First-principles data

compound & symmetry & system & theory & remark & ²⁷Al isotropic hyperfine coupling constant [MHz] & b(²⁷Al) = (A$_{∥}$ − A$_{iso}$)/2 [MHz] \\
\hline
aluminum nitride (AlN) & - & Be-Be pair (BeAl–BeAl), charge -1, spin 1/2, about Cs symmetry, nucleus: Al with 4 N at 1.87 to 1.91 Å, 1.88 Å from the atom with the most spin, mean of 2 alike & PBEsol on HSE06 geometries & the isotropic part lacks core polarization & -24.6 & 0.87 \\
alpha-alumina & R$\bar{3}$c & Ag dopant on an Al site (AgAl), charge 0, spin 1, about C3 symmetry, nucleus: Al with 6 O at 1.86 to 1.99 Å, 2.72 Å from the atom with the most spin & PBEsol on HSE06 geometries & the isotropic part lacks core polarization & -4.78 & 0.44 \\